Calculated properties

ordered W<sub>0.5</sub>Mo<sub>0.5</sub>Te<sub>2</sub> (space group Cmm2)
functional: rev-vdW-DF2
hole effective mass (harmonic mean over directions): 1.493 m_e

NbK<sub>3</sub>Se<sub>2</sub>Te<sub>2</sub> (space group Fmm2), (110) slab, slab thickness = 12.1 Å
functional: HSE06
average nearest-neighbor distance ⟨d<sub>NN</sub>⟩: 2.794 angstrom
extent of the slab's atomic coordinates along the surface normal: 11.04 angstrom
separation of the closest pair of atoms: 2.353 angstrom